DFT results

Task: estimate the r2SCAN result for an O atom (bonded to 2 In, 1 Ga and 1 Zn; 3.26 Å from the defect) at an O vacancy (charge 0; the missing O was bonded to 1 In, 1 Ga and 2 Zn; nearest metals In at 1.5 Å, Ga at 1.8 Å, Zn at 2.2 Å, Zn at 2.7 Å and Ga at 3.5 Å) in amorphous InGaZnO4 (cooled at 3 K/ps) (remark: such values missed their lab check; a learned potential made the glass; includes a lasting rearrangement of the glass).
Answer: NQCC C_Q for ¹⁷O 1.45 MHz and electric field gradient asymmetry parameter 0.85